Computed values

| Compound | Symmetry | Functional | Volume [Å³/atom] |
|---|---|---|---|
| trigonal GeTiO₄ | #164 | rigid-ion Morse (force field) | 22.0 |